Computed values

LaNi4Pt (space group F-43m, no. 216) by r2SCAN → calculated bandgap 0.00 eV
Zn2TiO4 (space group P4322) by HSE06 → calculated bandgap 4.18 eV [experiment: Zn2TiO4 (cubic inverse spinel, Fd-3m): optical gap = 3.44 eV (direct Tauc plot, phase assigned within multiphase powder, diffuse reflectance Tauc plot)]